Task: estimate the GGA-PBEsol result for Cs2Ba2AsSb (P4mm).
Answer: B_0 14 GPa